Computed values

wurtzite GaN co-doped with Be (4.17% of cation sites) and Si (4.17% of cation sites), 0 GPa, Ga₄₄Be₂Si₂N₄₈ quasirandom supercell, single configuration by GGA-PBEsol (remark: not checked against measurements) -> k_t² 1.3 %
wurtzite ZnO with Cd on 8.33% of the cation sites, (0001) film at -2% biaxial strain, one quasi-random Zn44Cd4O48 cell by r2SCAN meta-GGA (remark: not checked against measurements) -> k_t² 5.1 %
Al-doped wurtzite ZnO with Al on 4.17% of cation sites and charge-compensating vacancies on 2.08% of cation sites, 0 GPa, Zn₄₅Al₂O₄₈ quasirandom supercell, single configuration by r2SCAN+rVV10 (remark: not checked against measurements) -> k_t² 9.6 %
wurtzite GaN doped with 4.17% Fe on the cation sites, 0 GPa, Ga₄₆Fe₂N₄₈ quasirandom supercell, single configuration by r2SCAN meta-GGA (remark: not checked against measurements) -> k_t² 1.4 %